| compound | space group | system | theory | calculated minimum vertical band gap [eV] |
|---|---|---|---|---|
| ScB3N4 | P-4m2 | on the lattice of AlB3N4 | r2SCAN meta-GGA | 1.623 |